Simulation summary

| crystal | symmetry | case | method | remark | result | observed |
|---|---|---|---|---|---|---|
| hexagonal MgGe5 | P-62m | - | WC | - | density of states within about 0.2 eV of the Fermi level 0.435 states/eV per atom | - |
| BaHfBi2 | R-3m | +2% biaxial strain in the (0001) plane, other dimensions held | DFT-r2SCAN | - | density of states within about 0.2 eV of the Fermi level 0.176 states/eV per atom; mean Fermi velocity 5.097 10⁵ m/s; energy relative to the unstrained cell 8.489 meV/atom; mean in-plane stress, positive in tension 1.928 GPa | - |
| wurtzite BP | P63mc | - | PBEsol on HSE06 bands + SOC | doubtful | electron mobility at 300 K (mean over directions) 3582 cm²/(V s); electron mobility at 300 K (in the basal plane) 2841 cm²/(V s); electron mobility at 300 K (along c) 5063 cm²/(V s); electron mobility at 300 K (in the strained plane, on average) 3952 cm²/(V s); electron mobility at 300 K (normal to the strained plane) 2841 cm²/(V s); hole mobility at 300 K (mean over directions) 2002 cm²/(V s) | BP (F-43m): electron mobility = 40 cm²/(V s) (300 K); BP (sphalerite, F-43m): hole mobility = 70 cm²/(V s) (300 K, low-temperature form); BP (zincblende, F-43m): electron mobility = 120 cm²/(V s) (300 K, drift mobility) |
| tetragonal K2CdO2 | I4/mmm | - | DFT-r2SCAN | doubtful | hole mass (harmonic mean over directions) 2.421 m_e | - |
| Cs2Na3LiAs2 | Pm | - | DFT-HSE06 | - | mean distance from As to its 6 nearest neighbours 2.934 Å | - |
| tetragonal Fr2KBiH2F4 | I4/mmm | - | r²SCAN+D3(BJ) | - | electron effective mass 0.74 m_e | - |
| tetragonal HfZr2TiO8 | P-42m | biaxial ε∥ = -1%, (100) plane | PBEsol+DMFT | - | largest lasting moment of a d shell in the paramagnet 0.016 μB; largest instantaneous moment of a d shell 1.180 μB | - |
| trigonal LiTlRuH6 | P312 | - | DFT-r2SCAN | - | density 5.556 g/cm³; mean distance to the nearest neighbour 1.782 Å; lattice constant a 4.788 Å; lattice constant c 4.794 Å; mean distance from the Tl site to its 6 nearest neighbours 2.432 Å | - |